Formula, Case, Theory, Remark, Result
Mo segregated at the Σ9 (221)[1-10] symmetric tilt grain boundary in fcc Ir, Γ = 1/0.89 atoms/nm², DFT-r2SCAN, only its sign was checked against measurements, Rice-Wang change in the work of separation per solute atom (negative if embrittling) (solute at its most stable site on either fracture surface) -0.21 eV; change in the work of separation per area (solute at its most stable site on either fracture surface) -0.04 J/m²
Hf at the Σ5 (001) twist grain boundary in bcc Mo, one solute atom per 0.99 nm², RPBE, only its sign in r2SCAN was checked against measurements, Rice-Wang change in the work of separation per solute atom (negative if embrittling) (solute at its most stable site on either fracture surface) -0.32 eV
S at the coincidence interface of Ru(0001) with N-terminated WC-type TaN(0001), "one solute atom per 1.01 nm², matched at 16:13 surface cells, rotated by 13.9°, TaN strained by 2.2% and 2.2%", DFT-r2SCAN, "this method missed its lab check; an idealized interface, with no sites tried inside the TaN; the fracture surfaces are metastable", Rice-Wang change in the work of separation per solute atom (negative if embrittling) (solute on the TaN fracture surface) -1.45 eV; change in the work of separation per area (solute on the TaN fracture surface) -0.23 J/m²
Zn on the Ni sublattice at the Σ9 (221)[1-10] symmetric tilt GB of CsCl-ordered NiAl, Γ = 1/0.74 atoms/nm², RPBE, not checked against measurements; the cut leaves faces that lie above the crystal's plain ones, Rice-Wang change in the work of separation per solute atom (negative if embrittling) (solute left where the cleavage finds it) -0.83 eV
Mn substituting for Si at the coincidence interface of Si-terminated CoSi2(111) with Ta-terminated WC-type TaN(0001), "one solute atom per 0.86 nm², matched at 7:12 surface cells, rotated by 10.9°, TaN strained by -2.2% and -2.2%", DFT-r2SCAN, "this method missed its lab check; an idealized interface, with no sites tried inside the TaN; the conductor would break within itself first", Rice-Wang change in the work of separation per solute atom (negative if embrittling) (solute on the CoSi2 fracture surface) -0.36 eV; change in the work of separation per area (solute on the CoSi2 fracture surface) -0.07 J/m²
Ta at the coincidence interface of Rh(111) with Ta-terminated WC-type TaN(0001), "1.00 nm² of interface per solute atom, surface cell ratio 16:13, relative rotation 13.9°, residual TaN strain 1.5% / 1.5%", DFT-PBEsol, "the same calculation in r2SCAN missed its lab check; an idealized interface, with no sites tried inside the TaN; the conductor would break within itself first", Rice-Wang change in the work of separation per solute atom (negative if embrittling) (solute on the TaN fracture surface) 3.50 eV
Fe segregated at the Σ5 (210)[001] symmetric tilt grain boundary in fcc Cu, Γ = 1/0.86 atoms/nm², DFT-r2SCAN, only its sign was checked against measurements, Rice-Wang change in the work of separation per solute atom (negative if embrittling) (solute at its most stable site on either fracture surface) -0.03 eV; change in the work of separation per area (solute at its most stable site on either fracture surface) -0.01 J/m²
interfacial In in the Mo(110)/Si3N4(0001) coincidence interface (beta polymorph of Si3N4), "1.05 nm² of interface per solute atom, surface cell ratio 15:2, relative rotation 19.5°, residual Si3N4 strain 3.6% / 1.5%", RPBE, "the same calculation in r2SCAN missed its lab check; an idealized interface, with no sites tried inside the Si3N4; the fracture surfaces are metastable", Rice-Wang change in the work of separation per solute atom (negative if embrittling) (solute on the Mo fracture surface) -1.09 eV